Calculated properties

gaseous SiMe3(OEt), name: ethoxytrimethylsilane by ωB97X-D3(BJ) -> widest C–Si–O angle 110 deg